First-principles data

r2SCAN+rVV10 gives the (110) facet of Na4AgAlTe4 in Pbca a surface energy σ of 0.3 J/m^2.
Boltzmann equation in PET-MAD, on a structure that the potential relaxed and DFT didn't predicts that LaCuO2 in R-3m (temperature: 300, grain: 50) has a MLIP-BTE ⟨κ_lat⟩ at 300 K of 14.88 W/m·K, a highest principal lattice thermal conductivity at 300 K from the Peierls–Boltzmann equation with a machine-learned force field of 16.30 W/m·K, a MLIP-BTE phonon thermal conductivity at 300 K, minimised over all directions of 14.17 W/m·K, a ratio of maximum to minimum directional lattice thermal conductivity at 300 K from the Boltzmann transport equation with a machine learning interatomic potential of 1.15, a direction-averaged LTC in the isotopically pure limit at 300 K (MLP-based phonon BTE) of 14.93 W/m·K and an avg. phonon linewidth/frequency (300 K, BTE, ML potential) of 2.58 %.
r2SCAN gives LiPdGa in P-62m an E_form of -0.5 eV per atom.
r2SCAN+rVV10 gives TlMo3Te3 in P63/m a bulk modulus of 43 GPa.